Calculated properties

Task: estimate the r²SCAN on HSE06 geometries result for the Ga_Si–H_i complex in alpha-quartz silicon(IV) oxide (charge -1, spin 1/2, about C1 symmetry, nucleus: H with 1 O at 0.98 Å, part of the defect, 2.51 Å from the atom with the most spin) (remark: this charge is never the stable one).
Answer: A_iso(¹H) 0.17 MHz, ¹H anisotropic hyperfine constant b (A∥ = a + 2b) 1.78 MHz and atomic spin population (Voronoi partitioning) 0.003 electrons